Computed values

BaCa2ScTi2O9 (space group P-3m1) by SevenNet-0 (machine-learned potential) (remark: doubtful: the cell and its end members may not have kept one structure) -> enthalpy of mixing ΔH_mix from the P-3m1 end members Ba3ScTi2O9 and Ca3ScTi2O9 12.56 meV per atom